DFT results

Formula & Space group & Theory & Remark & Result \\
\hline
YSc$_2$AlN$_4$ & R3m, No. 160 & r2SCAN & without LO-TO splitting & top zone-centre optical mode 688 cm^-1 \\
ordered Sn$_{0.25}$Si$_{0.625}$Ge$_{0.125}$ & Pm, No. 6 & r²SCAN+rVV10 & doubtful: the gap is so narrow that the bands may be inverted & directionally averaged hole effective mass (harmonic mean) 0.149 m₀ \\